| Crystal | Symmetry | System | Theory | Remark | Result |
|---|---|---|---|---|---|
| Sn2 Sr1 Te3 | P-3m1 | - | HSE06 | - | calculated band gap 1.06 eV |
| Al1 Au2 Pd2(001) slab | I4/mmm | 9.0 Å film | mBEEF | doubtful: it includes the strain energy of another functional's geometry | surface energy 0.86 J/m2 |
| Ru2CoAl3 | P4/mmm | (101) surface, 13.9 Å film | LDA | - | work function 4.39 eV |
| CrF5 | Pbcm | V substituting for Cr, 1 in 4 | HSEsol | - | calculated gap between filled and empty levels 2.886 eV; net spin moment of the cell 3 μB; largest spin moment on one atom 0.899 μB |
| RbLiSe | P4/nmm | (100) surface, 20.5 Å film | PBEsol | - | mean distance to the nearest neighbour 2.846 Å; distance between the film's outermost nuclei 18.57 Å; shortest distance between two atoms 2.496 Å |
| K2PuCl6 | C2/m | (110) surface, 11.7 Å film | HSE06 | - | calculated band gap 3.04 eV |
| Mo2 N4 Ti1 V1(11-20) slab | P3m1 | 5.6 Å film | HSEsol+SOC | - | calculated band gap 0.00 eV |
| Al1 Au8(101) slab | I4/mmm | 3.6 Å film | HSE06 | doubtful | work function 5.07 eV |
| ordered Ba0.2Sr0.8O(010) slab | C2/m | 3.7 Å film | r2SCAN+D4 | - | electron affinity 0.96 eV |
| Ba2MnSi3 | Fmmm | - | PBEsol+DMFT | - | calculated band gap 0.00 eV |
| Fe4 Sc1 V1 | F-43m | - | r2SCAN | doubtful | lattice constant a 6.910 Å |
| Au1 Mg4 Pd3 | R-3m | - | GAM | - | density of states within about 0.2 eV of the Fermi level 0.354 states/eV per atom |
| Al6 Co1 Ni1(11-20) slab | R3m | 4.1 Å film | PBEsol | - | surface energy 1.39 J/m2 |
| Ga2 In2 La3(010) slab | C2/m | 6.2 Å film | r2SCAN | - | surface energy 0.97 J/m2 |
| ordered InP0.5Sb0.5 | P3m1 | neutral In monovacancy (site 5 of 6), 36-atom cell, from the pure elements | PBEsol | - | formation energy 1.27 eV |
| Co4 Ni1 Pt5(110) slab | P4/mmm | 5.7 Å film | r2SCAN | - | surface energy 2.18 J/m2 |
| Ag1 C8 Cu1 N6 | Cm | - | SevenNet-0+D3(BJ) (machine-learned potential) | - | bulk modulus 27 GPa |
| In3 Ir1 Pd1 Ti3 | P-6 | Ti-site Zr, 1 in 9 | HSE06 | - | substitution energy -0.43 eV |
| TiMoSe2Te2 | P3m1 | P substituting for Se (site 4 of 4), 1 in 12 | AM05 | - | density of states within about 0.4 eV of the Fermi level 0.560 states/eV per atom |
| La4CuZn | P4/mmm | (110) surface, 7.9 Å film | r2SCAN | - | work function 2.76 eV |
| Sb5 Sc8 Sn1 | I-4 | Sb-site Bi (site 1 of 2), 1 in 10 | r2SCAN+SOC | doubtful: it includes the strain energy of another functional's geometry | substitution energy 0.73 eV |
| Ca2 Ge3 Ni1 Pt4 | P-4m2 | neutral C interstitial, 30-atom cell | r2SCAN+SOC | - | density of states within about 0.4 eV of the Fermi level 0.521 states/eV per atom |
| K1 O4 Rb2 Tc1(100) slab | I-4 | 12.7 Å film | HSE06 | - | ionization energy 3.69 eV |
| As2 Fe1 Rh1 Sr1(100) slab | I-4m2 | 6.0 Å film | r2SCAN | - | density of states within about 0.2 eV of the Fermi level 0.392 states/eV per atom; spin polarisation near the Fermi level -2.91 %; largest spin moment on one atom 2.672 μB |
| Al3 Ta4 | P6/mmm | Ta-site Hf (8-fold site), 1 in 16 | PBEsol | - | substitution energy -0.07 eV |
| Cs5F4Cl | C2/m | neutral H interstitial, 30-atom cell, from the pure elements | optB88-vdW | doubtful: it includes the strain energy of another functional's geometry | formation energy 3.58 eV |
| Ca2 Cu5 Ge4 Zn7 | Fmm2 | - | HSE06 | - | calculated band gap 0.00 eV |
| Ni2Cu3Al4In | Cm | - | PBEsol | - | volume 13.9 Å³/atom |
| As1 C1 Zr3(110) slab | Cmcm | 6.6 Å film | HSE06 | doubtful: it includes the strain energy of another functional's geometry | surface energy 2.27 J/m2 |
| B2 La1 N1 Rh2 | I4/mmm | N-site S, 1 in 5 | r2SCAN | - | lattice constant a 3.916 Å; lattice constant c 10.22 Å; mean distance from the doped site to its 2 nearest neighbours 2.114 Å; change in volume per atom 3.823 % |
| La1 Pd2 Sb2 Zr1(10-10) slab | P-3m1 | 7.9 Å film | HSE12 | - | calculated band gap 0.00 eV |
| Ca2 F2 Te1 | I4/mmm | Ca-site La, 1 in 10 | HSE06 | doubtful: it includes the strain energy of another functional's geometry | substitution energy 0.80 eV |